First-principles data

According to r2SCAN+D3(BJ), CuSeO3 [P-1] (at 4 GPa) (remark: not the ground state) has a lowest zone-center optical phonon frequency (negative if imaginary) of 100.6 cm⁻¹.